DFT results

Formula & Space group & Case & Theory & High-frequency dielectric constant ε$_∞$ in the independent-particle approximation \\
\hline
orthorhombic Lu$_2$CsF$_7$ & Cmmm & gap: own, wavelength: 165, thickness: 500 & r2SCAN with independent particles and r2SCAN's gap & 2.38 \\